Calculated properties

At the r2SCAN meta-GGA level, Cl occupying Si sites at the (131) twin plane in C54 TiSi2 (1.37 solute atoms per nm², axes named a < b < c) (remark: not checked against measurements) shows an energy of segregation from the same kind of site in bulk TiSi2 to the most stable site (negative if bound) of -0.36 eV.